Formula & Symmetry & Functional & Remark & Result & experiment \\
\hline
zinc-blende BeSe & F-43m & r2SCAN & - & shear modulus (Hill average) 56.38 GPa; Young's modulus (Hill average) 137.0 GPa; elastic constant C11 134.5 GPa; elastic constant C12 53.04 GPa; elastic constant C44 70.09 GPa & - \\
Ba2AlSbO6 & P4/mmm & PBE & doubtful & shear modulus (Hill average) 97.01 GPa; Young's modulus (Hill average) 234.6 GPa; elastic constant C11 260.6 GPa; elastic constant C12 87.35 GPa; elastic constant C13 86.70 GPa; elastic constant C33 184.4 GPa & - \\
hexagonal InGa$_{2}$P$_{3}$ & #186 & r2SCAN & - & shear modulus (Hill average) 46.40 GPa; Young's modulus (Hill average) 116.3 GPa; elastic constant C11 143.2 GPa; elastic constant C12 49.63 GPa; elastic constant C13 35.91 GPa & - \\
hexagonal ordered Mg$_{0.5}$Zn$_{0.5}$O & #187 & MACE-MPA-0 (machine-learned potential) & - & shear modulus (Hill average) 47.32 GPa; Young's modulus (Hill average) 127.6 GPa; elastic constant C11 188.2 GPa; elastic constant C12 139.2 GPa; elastic constant C13 100.3 GPa; elastic constant C33 208.5 GPa & - \\
rock-salt lithium iodide & - & PBE+D3(BJ) & - & shear modulus (Hill average) 17.06 GPa; Young's modulus (Hill average) 41.70 GPa; elastic constant C11 47.81 GPa; elastic constant C12 13.66 GPa; elastic constant C44 17.04 GPa & shear modulus 10.89 GPa (NaCl structure, polycrystal, 298 K, Voigt-Reuss-Hill average of single-crystal constants, from single-crystal elastic constants), Young's modulus 27.45 GPa (NaCl structure, polycrystal, 298 K, Voigt-Reuss-Hill average of single-crystal constants, from single-crystal elastic constants), C11 28.5 GPa (single crystal, 298 K), C12 14 GPa (single crystal, 298 K), C44 14.07 GPa (NaCl type, single crystal, 295 K) \\
rhombohedral YTlO$_{3}$ & #155 & MACE-MPA-0 (machine-learned potential) & - & shear modulus (Hill average) 37.01 GPa; Young's modulus (Hill average) 101.2 GPa; elastic constant C11 211.2 GPa; elastic constant C12 126.3 GPa; elastic constant C13 93.17 GPa; elastic constant C33 142.7 GPa & - \\
trigonal Ge$_{2}$BiInS$_{5}$ & #156 & r²SCAN+rVV10 & - & shear modulus (Hill average) 16.01 GPa; Young's modulus (Hill average) 42.23 GPa; elastic constant C11 86.37 GPa; elastic constant C12 53.59 GPa; elastic constant C13 24.86 GPa; elastic constant C33 33.25 GPa & - \\
CsPbClI2 & Pmmm & PET-OMAD-S (machine-learned potential) & - & shear modulus (Hill average) 4.54 GPa; Young's modulus (Hill average) 12.48 GPa; Poisson's ratio (Hill average) 0.375; longitudinal speed of sound in a polycrystal 2.137 km/s; transverse speed of sound in a polycrystal 0.956 km/s; elastic Debye temperature 92.31 K & - \\
rhombohedral Hg$_{3}$Al$_{2}$S$_{6}$ & #146 & SevenNet-l3i5 (machine-learned potential) & - & shear modulus (Hill average) 14.64 GPa; Young's modulus (Hill average) 38.61 GPa; elastic constant C11 54.53 GPa; elastic constant C12 25.80 GPa; elastic constant C13 24.17 GPa; elastic constant C33 63.52 GPa & - \\
rhombohedral ordered ZnS$_{0.5}$Se$_{0.5}$ & #160 & PBE+D3 & - & shear modulus (Hill average) 24.26 GPa; Young's modulus (Hill average) 65.01 GPa; elastic constant C11 110.9 GPa; elastic constant C12 51.36 GPa; elastic constant C13 42.53 GPa & - \\
monoclinic ordered Hg$_{0.375}$Zn$_{0.625}$S & #6 & PET-OMAD-S (machine-learned potential) & - & shear modulus (Hill average) 24.46 GPa; Young's modulus (Hill average) 65.53 GPa; Poisson's ratio (Hill average) 0.339; longitudinal speed of sound in a polycrystal 4.175 km/s; transverse speed of sound in a polycrystal 2.059 km/s; elastic Debye temperature 248.2 K & - \\
CsCl-type PdMg & - & PET-MAD-S 1.6 (machine-learned potential) & - & shear modulus (Hill average) 30.72 GPa; Young's modulus (Hill average) 82.92 GPa; elastic constant C11 106.3 GPa; elastic constant C12 84.67 GPa; elastic constant C44 59.67 GPa; Poisson's ratio (Hill average) 0.350 & - \\
rhombohedral HfSiC$_{2}$ & #160 & PET-OMat-S (machine-learned potential) & doubtful: the cell is unstable against strain in DFT & shear modulus (Hill average) 53.02 GPa; Young's modulus (Hill average) 143.2 GPa; elastic constant C11 272.6 GPa; elastic constant C12 85.84 GPa; elastic constant C13 95.74 GPa; elastic constant C33 343.8 GPa & - \\
FeCoNi2 & Pmm2 & MACE-MPA-0 (machine-learned potential) & - & shear modulus (Hill average) 93.94 GPa; Young's modulus (Hill average) 242.7 GPa & - \\
rhombohedral Pb$_{3}$Sn$_{3}$WO$_{12}$ & #146 & CHGNet 0.3.0 (machine-learned potential) & - & shear modulus (Hill average) 39.41 GPa; Young's modulus (Hill average) 103.6 GPa; elastic constant C11 148.5 GPa; elastic constant C12 59.61 GPa; elastic constant C13 71.44 GPa; elastic constant C33 135.7 GPa & - \\
tetragonal zirconium silicon selenide & #129 & PBE & - & shear modulus (Hill average) 53.82 GPa; Young's modulus (Hill average) 130.2 GPa; elastic constant C11 225.7 GPa; elastic constant C12 57.49 GPa; elastic constant C13 67.43 GPa; elastic constant C33 53.72 GPa & - \\
rhombohedral Mn$_{2}$CoAgSb$_{2}$ & #160 & MACE-MPA-0 (machine-learned potential) & - & shear modulus (Hill average) 25.74 GPa; Young's modulus (Hill average) 70.21 GPa; elastic constant C11 116.6 GPa; elastic constant C12 70.85 GPa; elastic constant C13 65.30 GPa; elastic constant C33 138.7 GPa & - \\
monoclinic Na$_{2}$H$_{2}$OTe & #6 & SevenNet-0 (machine-learned potential) & - & shear modulus (Hill average) 4.59 GPa; Young's modulus (Hill average) 12.35 GPa & - \\
monoclinic IrCu & #12 & SevenNet-l3i5 (machine-learned potential) & - & shear modulus (Hill average) 34.53 GPa; Young's modulus (Hill average) 97.81 GPa; Poisson's ratio (Hill average) 0.416; longitudinal speed of sound in a polycrystal 4.012 km/s; transverse speed of sound in a polycrystal 1.519 km/s; elastic Debye temperature 211.9 K & - \\
orthorhombic VWCN & #31 & PET-MAD-S 1.6 (machine-learned potential) & - & shear modulus (Hill average) 230.6 GPa; Young's modulus (Hill average) 554.7 GPa & - \\
tetragonal ordered Cs$_{0.5}$Rb$_{0.5}$Cl & #123 & SevenNet-l3i5+D3(BJ) (machine-learned potential) & - & shear modulus (Hill average) 10.48 GPa; Young's modulus (Hill average) 26.44 GPa; elastic constant C11 31.48 GPa; elastic constant C12 15.27 GPa; elastic constant C13 8.29 GPa; elastic constant C33 39.09 GPa & - \\
orthorhombic WMo$_{2}$Si$_{6}$ & #21 & r2SCAN & - & shear modulus (Hill average) 165.6 GPa; Young's modulus (Hill average) 399.6 GPa; Poisson's ratio (Hill average) 0.207; longitudinal speed of sound in a polycrystal 7.705 km/s; transverse speed of sound in a polycrystal 4.685 km/s; elastic Debye temperature 650.2 K & - \\
monoclinic HgZn$_{4}$S$_{3}$Se$_{2}$ & #8 & Stillinger-Weber (force field) & - & shear modulus (Hill average) 27.95 GPa; Young's modulus (Hill average) 74.83 GPa; Poisson's ratio (Hill average) 0.339; longitudinal speed of sound in a polycrystal 4.598 km/s; transverse speed of sound in a polycrystal 2.272 km/s; elastic Debye temperature 271.1 K & - \\
monoclinic ordered SnSe$_{0.75}$S$_{1.25}$ & #8 & PET-OMAD-S+D3(BJ) (machine-learned potential) & - & shear modulus (Hill average) 23.69 GPa; Young's modulus (Hill average) 59.94 GPa; Poisson's ratio (Hill average) 0.265 & - \\